Simulation summary

formula	space group	case	method	remark	result
RuAl	Pm-3m	free-standing 0.96 nm diameter [111] nanowire, 28 atoms per repeat, as Al14Ru14	r²SCAN	magnetic here, unlike the bulk, perhaps spuriously; functionals differ widely on its moments	largest atomic moment, m_max 0.70 μ_B; lowest site magnetic moment (largest moment taken as positive) -0.02 μ_B; net magnetic moment per 28-atom cell (sum of atomic moments) 5.12 μ_B
Pb_In in free-standing monolayer InSe	-	-	HSE06	such sites, shapes and spins missed their lab check	total spin moment, charge state +1 0.0 μ_B; Pb–Se bond length to the nearest neighbor (q = +1) 2.72 angstrom; Bader charge on Pb (q = +1) 0.67 e; total spin moment, charge state 0 1 μ_B; Pb–Se bond length to the nearest neighbor (q = 0) 2.81 angstrom; Bader charge on Pb (q = 0) 0.69 e
interstitial K impurity in a-Si:H with hydrogen concentration of 10 at.%	-	charge state +1, averaged over the lowest-energy site in each cell	r²SCAN	this method missed its lab check; a learned potential made the glass	d_NN of K 2.45 angstrom
5-layer stack of MoS2 in AbA BcB CbC BcB CaC stacking	-	sites labeled bottom to top, uppercase for anions and lowercase for cations	r²SCAN+rVV10	not checked against measurements	K-point conduction-band minimum (CBM) measured from the upper-surface vacuum level -4.494 eV; layer-resolved CBM weight (layer 1, numbered bottom to top) 100 %; layer-resolved CBM weight (layer 2, numbered bottom to top) 0.00 %; layer-resolved CBM weight (layer 3, numbered bottom to top) 0.00 %; layer-resolved CBM weight (layer 4, numbered bottom to top) 0.00 %; layer-resolved CBM weight (layer 5, numbered bottom to top) 0.00 %
C-type Y2O3	-	nitrogen substituting for oxygen, ground-state configuration in each charge state	r²SCAN	the supercell may bias an open shell's anisotropy; not checked against measurements	lowest eigenvalue of the elastic dipole tensor in charge state 0 (positive for lattice expansion) 0.7 eV; intermediate eigenvalue of the elastic dipole tensor in charge state 0 (positive for lattice expansion) 2.6 eV; largest principal value of the elastic dipole tensor in charge state 0 (positive for lattice expansion) 4.7 eV
O vacancy with added H near the interface of SiO2 on the polar faces of 4H-SiC	-	0.9 Å from interface 1 on the amorphous SiO2 side, Si-face (0001) 4H-SiC/SiO2 interface	r²SCAN	one site in one model; the passivant doesn't stay bonded at the defect; the same calculation in HSE06 missed its lab check	+1/0 CTL referenced to the 4H-SiC VBM 1.14 eV; 0/-1 CTL referenced to the 4H-SiC VBM 2.17 eV
gas-phase dissociation CH2=NH → CH2 + NH	-	parent molecule: methanimine	CCSD(T)//ωB97X-D3(BJ)	not checked against measurements	BDE(0 K) 6.68 eV
reaction Ir(acac)(CO)2* → Ir(acac)(CO)* + CO* on Al/Ir-terminated IrAl(110)	-	acac: acetylacetonate	r²SCAN+rVV10//rev-vdW-DF2	the same calculation in rev-vdW-DF2 missed its lab check	transition-state energy relative to the adsorbed reactant 0.53 eV; E_TS − E(gas-phase reactant) -2.61 eV
near-interfacial (V_In + 3 H) defect in the a-Al2O3/bixbyite In2O3(001) heterostructure	-	located in bixbyite-type In2O3 at a distance of 3.7 Å from interface 1	HISS	one site in one model; not checked against measurements	E_b relative to 3 free H atoms (positive if bound), at fixed charge q = +1 14.94 eV; E_b relative to 3 free H atoms (positive if bound), at fixed charge q = 0 15.25 eV; binding energy (positive if bound) relative to 3 free H atoms (Fermi level at the VBM of bixbyite In2O3) 14.94 eV; binding energy (positive if bound) relative to 3 free H atoms (Fermi level at mid-gap of bixbyite In2O3) 15.25 eV; binding energy (positive if bound) relative to 3 free H atoms (Fermi level at the CBM of bixbyite In2O3) 11.55 eV
beta-Ga2O3	C2/m	P on O's site, charge -1, on the O site with 3 Ga at 1.84 to 1.94 Å, atom: P with 5 Ga at 2.19 to 2.72 Å and 4 O at 2.82 Å, part of the defect	r²SCAN ΔSCF	such values missed their lab check, which had only other elements	P 2p binding energy minus that of phosphorus substituting for gallium in charge state +2 -7.98 eV; P 2p initial-state CLS vs. P_Ga (q = +2) -6.72 eV; P 2p XPS shift due to final-state effects (referenced to phosphorus substituting for gallium in the +2 charge state) -1.26 eV
amorphous multicomponent oxide with In, Ga and Zn cations in a mole ratio of 4:2:3	-	O atom (bonded to 2 In and 1 Zn; 2.96 Å from the defect) at interstitial H (charge -1; as H on metal; nearest metals In at 1.8 Å, In at 2.0 Å, Ga at 2.8 Å, Zn at 3.3 Å and Zn at 3.4 Å)	LAK on r²SCAN geometries	such values missed their lab check; a learned potential made the glass; usually not the lowest form at this charge; includes a lasting rearrangement of the glass	¹⁷O quadrupolar coupling constant C_Q 5.45 MHz
surface reaction CH3CHC* → CH2CHC* + H* on the Si-terminated IrSi(011) surface (axes b < a < c)	-	-	harmonic transition-state theory on RPBE//rev-vdW-DF2	-	log10(k_1/s⁻¹), forward step, T = 200 °C 2.9; log10(k_1/s⁻¹), forward step, T = 300 °C 4.6; log10(k_1/s⁻¹), forward step, T = 400 °C 5.8; log10 of the reverse rate constant in s⁻¹ at 300 °C, per site at unit coverages 5.0